yttrium scandate (Ibca, orthorhombic) by r2SCAN -> shear modulus 74 GPa, Young's modulus 192 GPa
AgAu8 (I4/mmm, tetragonal), (100) surface by r2SCAN -> work function 4.80 eV
tin tetraborate (Pmn21, orthorhombic), (100) surface by r2SCAN -> surface energy 0.67 J/m²
potassium hexachloromolybdate(III) (P21/c, monoclinic), (010) surface by r2SCAN+U+rVV10 -> surface energy 0.31 J/m²
Ba2SrTi2O7 (I4/mmm, tetragonal), (001) surface by DD-RSH-CAM, as a correction to r2SCAN+rVV10 -> ionisation energy by DD-RSH-CAM 4.50 eV, electron affinity by DD-RSH-CAM -0.09 eV
Sm3Au3Bi4 (I-43d, cubic), (321) surface by r2SCAN+rVV10 (remark: may be polar) -> surface energy 1.09 J/m²
Ba2GaN (Pnma, orthorhombic) by r2SCAN -> volume 29.0 Å³ per atom
Zn3BeS4 (P-43m) by r2SCAN+rVV10 -> density 3.84 g/cm³, energy above competing phases 18 meV/atom, cohesive energy 3.66 eV/atom
HfFeAs (Pnma, orthorhombic) by r2SCAN -> shear modulus 77 GPa, Young's modulus 196 GPa
potassium tetrachromate (Pc, monoclinic) by r2SCAN+U -> density 2.72 g/cm³, energy above competing phases 40 meV/atom [measured: density = 2.66 g/cm³ (X-ray density, X-ray diffraction)]
Ag16Zn8TiSi7Se32 (I-4, tetragonal), (101) surface by r2SCAN -> surface energy 0.32 J/m²
CsCu2Se3 (Cmcm) by r2SCAN+rVV10 -> elongation of the equilibrium shape 1.14, flatness of the equilibrium shape 1.262, mean surface energy of the equilibrium shape 0.34 J/m², formation energy of a 5 nm particle -0.472 eV per atom, sphericity of the equilibrium shape 0.91